Simulation summary

DFT-LDA predicts that TiIrRhSn intermetallic (I-4m2, tetragonal) has a lowest optical phonon at the zone centre (negative if imaginary) of 117.3 cm⁻¹.
GGA-PBEsol gives Cr3N (chromium nitride) (P6_322, hexagonal) (biaxially strained by -1.5% in the (0001) plane) a lowest optical phonon at the zone centre (negative if imaginary) of 151.0 cm⁻¹.
GGA-PBEsol gives SrNi intermetallic (P6_3/mmc, hexagonal) a lowest optical phonon at the zone centre (negative if imaginary) of 55.34 cm⁻¹.
HSE06 hybrid DFT predicts that GdIr2Ga2 intermetallic (I4/mmm, tetragonal) (under uniaxial strain of +2% in the [001] direction, other dimensions fixed) has a lowest optical phonon at the zone centre (negative if imaginary) of 69.31 cm⁻¹.
rVV10 gives HfRuI6 (hafnium ruthenium iodide) (P-31m, trigonal) (biaxially strained by -0.75% in the (0001) plane) a lowest optical phonon at the zone centre (negative if imaginary) of -47.90 cm⁻¹.
HSE06 hybrid DFT predicts that Ru3Al2Si (ruthenium aluminum silicide) (P4/mmm, tetragonal) has a lowest optical phonon at the zone centre (negative if imaginary) of 99.83 cm⁻¹.
HSEsol gives LaAg2Al2 (I4/mmm) a lowest optical phonon at the zone centre (negative if imaginary) of 58.05 cm⁻¹.
r2SCAN meta-GGA gives FrRbAg2Te2 (francium rubidium silver telluride) (P-3m1, trigonal) ([11-20], [1-100] shear strain component = +3.38%) a lowest optical phonon at the zone centre (negative if imaginary) of 34.36 cm⁻¹.
GGA-PBEsol gives SbNO (P32) a lowest optical phonon at the zone centre (negative if imaginary) of 105.2 cm⁻¹.
r2SCAN+D3(BJ) predicts that MgSnAs2 (magnesium tin arsenide) (Pna2_1, orthorhombic) has a lowest optical phonon at the zone centre (negative if imaginary) of 47.31 cm⁻¹.
vdW-DF3-opt2 gives AsSeBr (P21/m) a lowest optical phonon at the zone centre (negative if imaginary) of 64.98 cm⁻¹.
GGA-PBEsol gives ZrCu2Ga intermetallic (Fm-3m, cubic) a lowest optical phonon at the zone centre (negative if imaginary) of 140.0 cm⁻¹, an electron-phonon coupling constant λ of 0.481 and an electrons' mean free path at 300 K of 5.654 nm.
SevenNet-l3i5+D3(BJ) (machine-learned potential) predicts that CaClI (C2/m) (+1.5% uniaxial strain along [001]) has a lowest optical phonon at the zone centre (negative if imaginary) of 37.16 cm⁻¹.
r2SCAN+rVV10 gives Sn2NbTe6 (tin niobium telluride) (C2/m, monoclinic) a lowest optical phonon at the zone centre (negative if imaginary) of -76.83 cm⁻¹.
r2SCAN meta-GGA predicts that CsBi2F7 (Cmmm) (+1.5% uniaxial strain along [001]) has a lowest optical phonon at the zone centre (negative if imaginary) of -103.1 cm⁻¹.
PET-MAD-S 1.6 (machine-learned potential) predicts that wurtzite MgTe (P63mc) (-2% uniaxial strain along [11-20]) has a lowest optical phonon at the zone centre (negative if imaginary) of 35.56 cm⁻¹.